| Formula | System | Functional | Remark | ΔBE(Ga 2p) relative to the Ga mean in the defect-free film [eV] |
|---|---|---|---|---|
| amorphous InGaZnO₄ with a low mass density of 4.75 g cm⁻³ | Ga atom (neighbours O at 1.83, 1.86, 1.86 and 1.93 Å; nearest metal In at 2.99 Å), quenched sample no. 3, free of defects | r2SCAN ΔSCF | not checked against measurements; a learned potential made the glass | -0.05 |